Relaxed structures from a DFT study of the reaction NH3(g) + C2H5* → NH2* + C2H6(g) (exchange with a surface group; the molecule's H atom bonds to the surface group's C atom, and the rest of the molecule stays on the surface) at a surface Al atom on otherwise clean AlN(11-20); a neighbouring N bears H

They can include metastable forms, forms that only their symmetry keeps from distorting, and reference structures, such as a clean host or a free molecule. Many lattices were held, and may come from another functional. Learned potentials proposed many of the starting structures, and made any amorphous part.

A slab (40 Al, 19 H and 41 N atoms), relaxed in r2SCAN+rVV10 with the first 32 atoms held:
100
Lattice="10.7519 0 0 0 9.9456 0 0 0 25" pbc="T T F"
H 3.729 1.994 6
H 9.105 1.994 6
H 1.647 4.48 6
H 7.022 4.48 6
H 3.729 6.966 6
H 9.105 6.966 6
H 1.647 9.453 6
H 7.022 9.453 6
H 1.376 2.213 6.469
H 6.752 2.213 6.469
H 4 4.699 6.469
H 9.376 4.699 6.469
H 1.376 7.186 6.469
H 6.752 7.186 6.469
H 4 9.672 6.469
H 9.376 9.672 6.469
Al 0.896 0 7.3
Al 6.272 0 7.3
N 0.896 1.898 7.3
N 6.272 1.898 7.3
Al 4.48 2.486 7.3
Al 9.856 2.486 7.3
N 4.48 4.385 7.3
N 9.856 4.385 7.3
Al 0.896 4.973 7.3
Al 6.272 4.973 7.3
N 0.896 6.871 7.3
N 6.272 6.871 7.3
Al 4.48 7.459 7.3
Al 9.856 7.459 7.3
N 4.48 9.357 7.3
N 9.856 9.357 7.3
Al 3.559 0.019 8.845
Al 8.936 0.022 8.843
Al 1.816 2.509 8.844
Al 7.193 2.508 8.842
Al 3.561 5.003 8.845
Al 8.934 4.999 8.841
Al 1.818 7.481 8.848
Al 7.187 7.484 8.846
N 3.597 1.911 8.859
N 8.974 1.912 8.861
N 1.779 4.398 8.867
N 7.153 4.396 8.861
N 3.603 6.886 8.873
N 8.97 6.885 8.859
N 1.777 9.37 8.861
N 7.154 9.372 8.859
Al 0.887 0.015 10.393
Al 6.257 0.013 10.389
N 0.911 1.918 10.391
N 6.286 1.914 10.388
Al 4.492 2.492 10.387
Al 9.868 2.504 10.388
N 4.468 4.395 10.405
N 9.837 4.404 10.392
Al 0.879 4.994 10.394
Al 6.26 5 10.383
N 0.903 6.889 10.393
N 6.28 6.889 10.388
Al 4.485 7.481 10.435
Al 9.858 7.477 10.393
N 4.464 9.38 10.388
N 9.844 9.376 10.388
N 8.966 1.901 11.949
N 7.15 4.373 11.949
Al 3.547 5.019 11.94
N 7.172 9.368 11.944
Al 8.946 0.006 11.983
N 3.583 1.901 11.95
Al 1.802 2.486 11.99
Al 7.187 2.477 11.983
N 1.789 4.386 11.973
Al 8.934 4.983 11.985
N 3.586 6.883 11.981
N 8.935 6.877 11.95
Al 1.809 7.464 11.997
Al 7.142 7.478 12.001
N 1.788 9.362 11.959
Al 3.582 9.923 12.001
Al 0.737 0.105 13.317
Al 6.117 0.08 13.309
Al 4.638 2.488 13.321
Al 10.012 2.588 13.312
Al 0.708 5.089 13.312
Al 6.173 5.124 13.302
Al 9.983 7.578 13.304
N 0.899 1.876 13.486
N 6.295 1.865 13.482
N 4.499 4.317 13.497
N 9.834 4.354 13.478
N 0.858 6.854 13.471
N 6.243 6.873 13.48
N 9.846 9.346 13.48
N 4.483 9.357 13.485
Al 4.494 7.517 13.611
H 4.045 4.879 14.265
N 3.609 6.613 14.974
H 2.613 6.815 15.021
H 3.981 6.713 15.914

A slab (40 Al, 2 C, 25 H and 41 N atoms), relaxed in r2SCAN+rVV10 with the first 32 atoms held:
108
Lattice="10.7519 0 0 0 9.9456 0 0 0 25" pbc="T T F"
H 3.729 1.994 6
H 9.105 1.994 6
H 1.647 4.48 6
H 7.022 4.48 6
H 3.729 6.966 6
H 9.105 6.966 6
H 1.647 9.453 6
H 7.022 9.453 6
H 1.376 2.213 6.469
H 6.752 2.213 6.469
H 4 4.699 6.469
H 9.376 4.699 6.469
H 1.376 7.186 6.469
H 6.752 7.186 6.469
H 4 9.672 6.469
H 9.376 9.672 6.469
Al 0.896 0 7.3
Al 6.272 0 7.3
N 0.896 1.898 7.3
N 6.272 1.898 7.3
Al 4.48 2.486 7.3
Al 9.856 2.486 7.3
N 4.48 4.385 7.3
N 9.856 4.385 7.3
Al 0.896 4.973 7.3
Al 6.272 4.973 7.3
N 0.896 6.871 7.3
N 6.272 6.871 7.3
Al 4.48 7.459 7.3
Al 9.856 7.459 7.3
N 4.48 9.357 7.3
N 9.856 9.357 7.3
Al 3.561 0.02 8.842
Al 8.932 0.022 8.842
Al 1.818 2.511 8.84
Al 7.192 2.514 8.845
Al 3.568 5.001 8.847
Al 8.927 4.997 8.842
Al 1.817 7.481 8.846
Al 7.187 7.479 8.846
N 3.597 1.911 8.857
N 8.974 1.91 8.86
N 1.783 4.399 8.863
N 7.146 4.4 8.875
N 3.6 6.886 8.871
N 8.972 6.884 8.861
N 1.778 9.37 8.861
N 7.154 9.369 8.856
Al 0.88 0.02 10.383
Al 6.266 0.014 10.389
N 0.91 1.921 10.39
N 6.291 1.916 10.391
Al 4.501 2.499 10.376
Al 9.864 2.503 10.389
N 4.473 4.397 10.408
N 9.836 4.402 10.39
Al 0.876 4.991 10.381
Al 6.27 4.996 10.439
N 0.898 6.888 10.394
N 6.283 6.887 10.383
Al 4.496 7.479 10.417
Al 9.851 7.475 10.398
N 4.467 9.379 10.385
N 9.842 9.374 10.389
N 3.582 1.91 11.933
Al 3.58 5.018 11.946
N 7.175 9.346 11.936
N 1.786 9.365 11.948
Al 3.575 0.002 11.978
N 8.97 1.891 11.955
Al 1.807 2.5 11.98
Al 7.193 2.501 11.995
N 1.806 4.399 11.953
N 7.135 4.389 12.003
Al 8.914 4.969 11.987
N 3.572 6.887 11.968
N 8.954 6.868 11.969
Al 7.139 7.445 12.007
Al 1.802 7.472 11.972
Al 8.94 9.94 11.987
Al 0.733 0.122 13.292
Al 6.117 0.063 13.291
Al 4.665 2.497 13.282
Al 10.016 2.59 13.309
Al 0.708 5.084 13.262
Al 9.996 7.561 13.33
N 6.294 1.833 13.463
N 0.91 1.887 13.485
N 4.484 4.326 13.493
N 9.857 4.354 13.455
N 0.907 6.849 13.509
N 6.212 6.875 13.456
Al 4.556 7.558 13.455
N 9.863 9.333 13.483
N 4.458 9.379 13.474
Al 6.348 5.063 13.645
H 4.008 4.586 14.356
H 2.438 7.029 14.727
N 3.424 7.153 15.056
H 7.569 3.559 15.37
C 7.053 4.526 15.42
H 8.888 5.677 15.493
H 3.458 8.014 15.598
H 3.675 6.393 15.681
H 6.189 4.338 16.084
C 7.959 5.578 16.071
H 7.481 6.563 16.093
H 8.254 5.324 17.097

A slab (40 Al, 2 C, 25 H and 41 N atoms), relaxed in r2SCAN+rVV10 with the first 32 atoms held:
108
Lattice="10.7519 0 0 0 9.9456 0 0 0 25" pbc="T T F"
H 3.729 1.994 6
H 9.105 1.994 6
H 1.647 4.48 6
H 7.022 4.48 6
H 3.729 6.966 6
H 9.105 6.966 6
H 1.647 9.453 6
H 7.022 9.453 6
H 1.376 2.213 6.469
H 6.752 2.213 6.469
H 4 4.699 6.469
H 9.376 4.699 6.469
H 1.376 7.186 6.469
H 6.752 7.186 6.469
H 4 9.672 6.469
H 9.376 9.672 6.469
Al 0.896 0 7.3
Al 6.272 0 7.3
N 0.896 1.898 7.3
N 6.272 1.898 7.3
Al 4.48 2.486 7.3
Al 9.856 2.486 7.3
N 4.48 4.385 7.3
N 9.856 4.385 7.3
Al 0.896 4.973 7.3
Al 6.272 4.973 7.3
N 0.896 6.871 7.3
N 6.272 6.871 7.3
Al 4.48 7.459 7.3
Al 9.856 7.459 7.3
N 4.48 9.357 7.3
N 9.856 9.357 7.3
Al 3.56 0.018 8.844
Al 8.934 0.022 8.842
Al 1.818 2.51 8.842
Al 7.192 2.51 8.843
Al 3.563 5.003 8.845
Al 8.932 4.999 8.841
Al 1.819 7.481 8.848
Al 7.186 7.483 8.846
N 3.597 1.91 8.858
N 8.973 1.911 8.859
N 1.78 4.398 8.867
N 7.151 4.397 8.867
N 3.602 6.887 8.873
N 8.97 6.884 8.859
N 1.777 9.37 8.861
N 7.154 9.372 8.858
Al 0.886 0.015 10.391
Al 6.257 0.014 10.388
N 0.911 1.919 10.391
N 6.286 1.916 10.389
Al 4.493 2.494 10.383
Al 9.869 2.504 10.384
N 4.469 4.395 10.405
N 9.838 4.404 10.392
Al 0.88 4.995 10.392
Al 6.261 5 10.4
N 0.902 6.889 10.393
N 6.28 6.889 10.386
Al 4.485 7.48 10.435
Al 9.858 7.477 10.392
N 4.465 9.379 10.387
N 9.843 9.376 10.388
N 3.584 1.899 11.944
N 8.966 1.901 11.945
Al 3.558 5.02 11.942
N 7.172 9.368 11.94
Al 8.944 0.006 11.981
Al 1.808 2.488 11.986
Al 7.187 2.481 11.984
N 1.793 4.388 11.971
N 7.147 4.378 11.971
Al 8.932 4.982 11.981
N 3.583 6.884 11.981
N 8.935 6.877 11.951
Al 1.809 7.463 11.996
Al 7.135 7.475 12
N 1.787 9.36 11.956
Al 3.582 9.923 11.999
Al 0.741 0.105 13.313
Al 6.114 0.077 13.303
Al 4.641 2.488 13.311
Al 10.022 2.583 13.297
Al 0.71 5.088 13.305
Al 9.985 7.58 13.3
Al 6.205 5.114 13.383
N 0.908 1.876 13.485
N 6.297 1.862 13.486
N 4.499 4.317 13.489
N 9.836 4.349 13.478
N 0.858 6.852 13.475
N 6.24 6.882 13.473
N 9.848 9.349 13.482
N 4.477 9.363 13.486
Al 4.501 7.519 13.601
H 4.04 4.856 14.263
H 7.605 4.29 14.662
N 3.626 6.632 14.989
H 2.626 6.821 15.018
C 7.177 4.568 15.648
H 6.115 4.855 15.614
H 7.904 6.592 15.69
H 3.983 6.794 15.926
H 7.208 3.62 16.193
H 9.077 5.383 16.263
C 8.023 5.668 16.265
H 7.715 5.868 17.293

A slab (40 Al, 2 C, 25 H and 41 N atoms), relaxed in r2SCAN+rVV10 with the first 32 atoms held:
108
Lattice="10.7519 0 0 0 9.9456 0 0 0 25" pbc="T T F"
H 3.729 1.994 6
H 9.105 1.994 6
H 1.647 4.48 6
H 7.022 4.48 6
H 3.729 6.966 6
H 9.105 6.966 6
H 1.647 9.453 6
H 7.022 9.453 6
H 1.376 2.213 6.469
H 6.752 2.213 6.469
H 4 4.699 6.469
H 9.376 4.699 6.469
H 1.376 7.186 6.469
H 6.752 7.186 6.469
H 4 9.672 6.469
H 9.376 9.672 6.469
Al 0.896 0 7.3
Al 6.272 0 7.3
N 0.896 1.898 7.3
N 6.272 1.898 7.3
Al 4.48 2.486 7.3
Al 9.856 2.486 7.3
N 4.48 4.385 7.3
N 9.856 4.385 7.3
Al 0.896 4.973 7.3
Al 6.272 4.973 7.3
N 0.896 6.871 7.3
N 6.272 6.871 7.3
Al 4.48 7.459 7.3
Al 9.856 7.459 7.3
N 4.48 9.357 7.3
N 9.856 9.357 7.3
Al 3.561 0.02 8.842
Al 8.932 0.022 8.842
Al 1.817 2.511 8.841
Al 7.192 2.514 8.845
Al 3.568 5.001 8.848
Al 8.927 4.996 8.843
Al 1.818 7.481 8.846
Al 7.187 7.479 8.847
N 3.596 1.911 8.856
N 8.974 1.911 8.86
N 1.783 4.399 8.863
N 7.146 4.401 8.875
N 3.6 6.886 8.871
N 8.972 6.883 8.86
N 1.778 9.37 8.861
N 7.154 9.368 8.856
Al 0.88 0.019 10.383
Al 6.265 0.013 10.389
N 0.909 1.921 10.389
N 6.291 1.915 10.389
Al 4.5 2.498 10.375
Al 9.863 2.503 10.39
N 4.472 4.395 10.408
N 9.836 4.402 10.391
Al 0.876 4.991 10.381
Al 6.27 4.994 10.439
N 0.899 6.888 10.395
N 6.284 6.885 10.385
Al 4.496 7.478 10.418
Al 9.851 7.476 10.395
N 4.467 9.378 10.385
N 9.842 9.375 10.388
N 3.58 1.908 11.932
Al 3.578 5.016 11.946
N 7.175 9.342 11.935
N 1.785 9.365 11.948
Al 3.575 -0.001 11.98
N 8.97 1.893 11.956
Al 1.805 2.5 11.98
Al 7.192 2.499 11.993
N 1.803 4.398 11.953
N 7.136 4.386 12.002
Al 8.914 4.969 11.988
N 3.576 6.884 11.97
N 8.955 6.868 11.964
Al 7.14 7.442 12.009
Al 1.806 7.471 11.974
Al 8.939 9.941 11.987
Al 0.732 0.125 13.291
Al 6.114 0.056 13.289
Al 4.663 2.497 13.28
Al 10.012 2.594 13.312
Al 0.706 5.083 13.265
Al 10.003 7.564 13.317
N 6.289 1.825 13.455
N 0.907 1.889 13.483
N 4.481 4.325 13.491
N 9.851 4.359 13.464
N 0.909 6.849 13.508
N 6.22 6.871 13.465
Al 4.559 7.55 13.46
N 9.863 9.333 13.481
N 4.456 9.371 13.476
Al 6.35 5.056 13.644
H 4.006 4.582 14.355
H 2.456 6.999 14.745
N 3.441 7.125 15.064
H 7.254 3.394 15.419
C 7.011 4.463 15.414
H 7.951 4.989 15.625
H 3.475 7.979 15.618
H 3.715 6.359 15.676
H 5.056 4.232 16.394
C 6.008 4.767 16.534
H 5.779 5.841 16.578
H 6.361 4.486 17.534

A slab (40 Al, 2 C, 25 H and 41 N atoms), relaxed in r2SCAN+rVV10 with the first 32 atoms held:
108
Lattice="10.7519 0 0 0 9.9456 0 0 0 25" pbc="T T F"
H 3.729 1.994 6
H 9.105 1.994 6
H 1.647 4.48 6
H 7.022 4.48 6
H 3.729 6.966 6
H 9.105 6.966 6
H 1.647 9.453 6
H 7.022 9.453 6
H 1.376 2.213 6.469
H 6.752 2.213 6.469
H 4 4.699 6.469
H 9.376 4.699 6.469
H 1.376 7.186 6.469
H 6.752 7.186 6.469
H 4 9.672 6.469
H 9.376 9.672 6.469
Al 0.896 0 7.3
Al 6.272 0 7.3
N 0.896 1.898 7.3
N 6.272 1.898 7.3
Al 4.48 2.486 7.3
Al 9.856 2.486 7.3
N 4.48 4.385 7.3
N 9.856 4.385 7.3
Al 0.896 4.973 7.3
Al 6.272 4.973 7.3
N 0.896 6.871 7.3
N 6.272 6.871 7.3
Al 4.48 7.459 7.3
Al 9.856 7.459 7.3
N 4.48 9.357 7.3
N 9.856 9.357 7.3
Al 3.561 0.02 8.842
Al 8.932 0.022 8.842
Al 1.818 2.511 8.84
Al 7.192 2.515 8.845
Al 3.568 5.001 8.848
Al 8.927 4.997 8.842
Al 1.817 7.481 8.846
Al 7.186 7.48 8.847
N 3.597 1.911 8.857
N 8.974 1.91 8.86
N 1.783 4.399 8.862
N 7.145 4.401 8.875
N 3.6 6.886 8.871
N 8.971 6.883 8.861
N 1.778 9.37 8.861
N 7.154 9.369 8.856
Al 0.879 0.02 10.383
Al 6.266 0.014 10.389
N 0.91 1.921 10.389
N 6.291 1.916 10.39
Al 4.501 2.499 10.375
Al 9.863 2.503 10.389
N 4.473 4.397 10.408
N 9.835 4.402 10.389
Al 0.876 4.99 10.38
Al 6.27 4.995 10.439
N 0.898 6.888 10.394
N 6.283 6.886 10.384
Al 4.496 7.479 10.418
Al 9.851 7.476 10.397
N 4.467 9.379 10.385
N 9.842 9.374 10.389
N 3.581 1.909 11.932
Al 3.58 5.017 11.946
N 7.174 9.345 11.936
N 1.785 9.364 11.948
Al 3.575 0.001 11.978
N 8.97 1.891 11.955
Al 1.807 2.5 11.98
Al 7.193 2.502 11.995
N 1.806 4.399 11.952
N 7.136 4.389 12.003
Al 8.914 4.969 11.987
N 3.573 6.887 11.97
N 8.954 6.868 11.968
Al 7.139 7.444 12.009
Al 1.802 7.472 11.973
Al 8.939 9.94 11.987
Al 0.732 0.122 13.292
Al 6.117 0.062 13.291
Al 4.664 2.496 13.282
Al 10.016 2.591 13.308
Al 0.709 5.084 13.262
Al 9.996 7.561 13.329
N 6.293 1.832 13.461
N 0.91 1.886 13.483
N 4.483 4.325 13.493
N 9.857 4.354 13.454
N 0.907 6.849 13.51
N 6.213 6.873 13.459
Al 4.557 7.557 13.456
N 9.862 9.332 13.482
N 4.458 9.378 13.475
Al 6.349 5.06 13.647
H 4.009 4.586 14.357
H 2.439 7.028 14.73
N 3.424 7.153 15.058
H 7.617 3.544 15.307
C 7.068 4.489 15.406
H 8.842 5.733 15.495
H 3.459 8.015 15.599
H 3.676 6.394 15.686
H 6.221 4.237 16.069
C 7.945 5.537 16.098
H 7.42 6.491 16.216
H 8.298 5.225 17.09

A slab (40 Al, 2 C, 25 H and 41 N atoms), relaxed in r2SCAN+rVV10 with the first 32 atoms held:
108
Lattice="10.7519 0 0 0 9.9456 0 0 0 25" pbc="T T F"
H 3.729 1.994 6
H 9.105 1.994 6
H 1.647 4.48 6
H 7.022 4.48 6
H 3.729 6.966 6
H 9.105 6.966 6
H 1.647 9.453 6
H 7.022 9.453 6
H 1.376 2.213 6.469
H 6.752 2.213 6.469
H 4 4.699 6.469
H 9.376 4.699 6.469
H 1.376 7.186 6.469
H 6.752 7.186 6.469
H 4 9.672 6.469
H 9.376 9.672 6.469
Al 0.896 0 7.3
Al 6.272 0 7.3
N 0.896 1.898 7.3
N 6.272 1.898 7.3
Al 4.48 2.486 7.3
Al 9.856 2.486 7.3
N 4.48 4.385 7.3
N 9.856 4.385 7.3
Al 0.896 4.973 7.3
Al 6.272 4.973 7.3
N 0.896 6.871 7.3
N 6.272 6.871 7.3
Al 4.48 7.459 7.3
Al 9.856 7.459 7.3
N 4.48 9.357 7.3
N 9.856 9.357 7.3
Al 3.561 0.02 8.841
Al 8.932 0.023 8.842
Al 1.816 2.511 8.841
Al 7.192 2.515 8.844
Al 3.568 5.001 8.848
Al 8.927 4.996 8.843
Al 1.817 7.481 8.846
Al 7.187 7.479 8.847
N 3.595 1.911 8.856
N 8.974 1.911 8.861
N 1.783 4.399 8.863
N 7.145 4.401 8.875
N 3.6 6.886 8.871
N 8.972 6.883 8.86
N 1.778 9.37 8.861
N 7.154 9.368 8.856
Al 0.879 0.021 10.383
Al 6.265 0.012 10.388
N 0.908 1.922 10.389
N 6.29 1.914 10.386
Al 4.499 2.498 10.374
Al 9.862 2.504 10.393
N 4.473 4.395 10.41
N 9.836 4.402 10.39
Al 0.877 4.991 10.381
Al 6.271 4.995 10.441
N 0.898 6.889 10.395
N 6.284 6.886 10.385
Al 4.497 7.478 10.417
Al 9.851 7.477 10.395
N 4.466 9.378 10.385
N 9.841 9.376 10.389
N 3.574 1.908 11.928
Al 3.582 5.017 11.949
N 7.174 9.342 11.935
N 1.784 9.367 11.949
Al 3.574 0 11.978
N 8.969 1.894 11.96
Al 1.8 2.502 11.981
Al 7.191 2.5 11.988
N 1.807 4.4 11.953
N 7.137 4.386 12.005
Al 8.915 4.971 11.987
N 3.575 6.885 11.969
N 8.955 6.869 11.964
Al 7.139 7.44 12.011
Al 1.806 7.473 11.972
Al 8.938 9.942 11.988
Al 0.73 0.127 13.292
Al 6.114 0.061 13.286
Al 4.656 2.495 13.274
Al 10.004 2.597 13.327
Al 0.709 5.087 13.262
Al 10.003 7.564 13.318
N 6.282 1.832 13.445
N 0.903 1.892 13.486
N 4.485 4.322 13.501
N 9.856 4.366 13.458
N 0.912 6.853 13.509
N 6.216 6.861 13.462
Al 4.562 7.551 13.457
N 9.862 9.333 13.481
N 4.458 9.373 13.474
Al 6.357 5.046 13.656
H 4.002 4.582 14.36
H 2.443 7.027 14.73
N 3.427 7.153 15.059
H 8.335 2.835 15.297
C 7.1 4.627 15.451
H 7.927 5.349 15.533
H 3.462 8.02 15.592
H 3.68 6.4 15.692
H 6.775 2.534 16.005
C 7.579 3.273 15.967
H 6.345 5.022 16.159
H 8.041 3.334 16.961

A slab (40 Al, 19 H and 41 N atoms), relaxed in r2SCAN+rVV10 with the first 32 atoms held:
100
Lattice="10.7519 0 0 0 9.9456 0 0 0 25" pbc="T T F"
H 3.729 1.994 6
H 9.105 1.994 6
H 1.647 4.48 6
H 7.022 4.48 6
H 3.729 6.966 6
H 9.105 6.966 6
H 1.647 9.453 6
H 7.022 9.453 6
H 1.376 2.213 6.469
H 6.752 2.213 6.469
H 4 4.699 6.469
H 9.376 4.699 6.469
H 1.376 7.186 6.469
H 6.752 7.186 6.469
H 4 9.672 6.469
H 9.376 9.672 6.469
Al 0.896 0 7.3
Al 6.272 0 7.3
N 0.896 1.898 7.3
N 6.272 1.898 7.3
Al 4.48 2.486 7.3
Al 9.856 2.486 7.3
N 4.48 4.385 7.3
N 9.856 4.385 7.3
Al 0.896 4.973 7.3
Al 6.272 4.973 7.3
N 0.896 6.871 7.3
N 6.272 6.871 7.3
Al 4.48 7.459 7.3
Al 9.856 7.459 7.3
N 4.48 9.357 7.3
N 9.856 9.357 7.3
Al 3.56 0.019 8.845
Al 8.935 0.022 8.843
Al 1.817 2.509 8.844
Al 7.193 2.508 8.843
Al 3.561 5.003 8.845
Al 8.934 4.999 8.841
Al 1.819 7.481 8.848
Al 7.187 7.485 8.846
N 3.597 1.911 8.86
N 8.974 1.912 8.861
N 1.779 4.398 8.867
N 7.153 4.396 8.861
N 3.603 6.886 8.873
N 8.97 6.885 8.859
N 1.777 9.37 8.861
N 7.154 9.372 8.859
Al 0.886 0.015 10.393
Al 6.257 0.013 10.389
N 0.911 1.918 10.391
N 6.285 1.914 10.388
Al 4.492 2.493 10.387
Al 9.868 2.504 10.388
N 4.468 4.395 10.405
N 9.837 4.404 10.392
Al 0.879 4.994 10.394
Al 6.26 5 10.383
N 0.903 6.889 10.393
N 6.28 6.89 10.388
Al 4.485 7.481 10.435
Al 9.858 7.477 10.393
N 4.464 9.38 10.388
N 9.844 9.376 10.388
N 8.966 1.902 11.949
N 7.15 4.373 11.949
Al 3.547 5.02 11.94
N 7.172 9.368 11.944
Al 8.946 0.007 11.983
N 3.582 1.901 11.95
Al 1.801 2.486 11.991
Al 7.187 2.477 11.983
N 1.789 4.387 11.973
Al 8.934 4.983 11.986
N 3.585 6.884 11.981
N 8.935 6.877 11.95
Al 1.809 7.465 11.997
Al 7.143 7.478 12.001
N 1.788 9.363 11.958
Al 3.582 9.923 12.001
Al 0.737 0.105 13.317
Al 6.117 0.081 13.309
Al 4.638 2.488 13.322
Al 10.011 2.588 13.312
Al 0.708 5.089 13.312
Al 6.172 5.124 13.301
Al 9.983 7.578 13.304
N 0.899 1.876 13.486
N 6.295 1.865 13.483
N 4.498 4.318 13.497
N 9.834 4.355 13.478
N 0.859 6.854 13.471
N 6.242 6.873 13.48
N 9.847 9.347 13.48
N 4.483 9.358 13.485
Al 4.493 7.517 13.61
H 4.045 4.879 14.265
N 3.612 6.612 14.976
H 2.617 6.816 15.031
H 3.991 6.71 15.912
